According to r2SCAN+rVV10, Na3AgCu2O6 (C2/m) has a shear modulus of elasticity of 36 GPa and a Young's modulus of 92 GPa.

According to HSE, lithium tungstate (Li2WO4) (#13) has an E_form of -2.25 eV/atom. In experiments on Li2WO4 (trigonal, R-3), the formation enthalpy is -1604 kJ/mol.

According to HSE, aluminum metaborate (AlB3O6) (#5) has a volume of 10.6 Å³/atom.

According to r2SCAN+D4, HP-bismuth(III) oxide has a density of 9.88 g/cm^3 and an E_hull (compound itself excluded from the hull) of 31 meV/atom. In the lab, Bi2O3 (α (bismite), P21/c) shows a density of 9.371 g/cm³ (X-ray).

According to r2SCAN+U, Li5Fe3O8 (#12) has a volume of 8.7 Å³/atom.

According to r2SCAN+rVV10, Sr2PoTe4 (#65) has a calculated minimum direct band gap of 1.48 eV.

According to r²SCAN, MgVSiO4 (#74) has a density of 4.02 g/cm^3, an E_hull (compound itself excluded from the hull) of 35 meV/atom and an E_coh of 6.02 eV/atom.

At the r2SCAN+rVV10 level, CsK2P (Fm-3m) shows a density of 3.09 g/cm^3, an E_hull (compound itself excluded from the hull) of -4 meV/atom and an E_coh of 1.90 eV/atom.

At the r²SCAN level, CeMg6Zn3 (#191) (remark: the magnetic order is undecided) shows a net spin moment of 0.00 μB per atom.

According to r²SCAN, NiBe (Pm-3m) (remark: the magnetic order is undecided) has a maximum magnetic moment on an individual atom of 0.08 Bohr magnetons, a saturation magnetisation μ_0M_s of 0.05 T, an unsigned degree of spin polarisation at EF of 31 % and a FM stabilisation energy against the most favourable competing order of 0.6 meV per magnetic atom.

At the GGA-PBE level, K3Cu3P2 (#166) shows a density of 3.20 g/cm^3, an E_hull (compound itself excluded from the hull) of -52 meV/atom and an E_coh of 2.86 eV/atom.

At the r2SCAN+rVV10 level, MgGa2Te4 (Pmn21) shows a volume of 31.7 Å³/atom.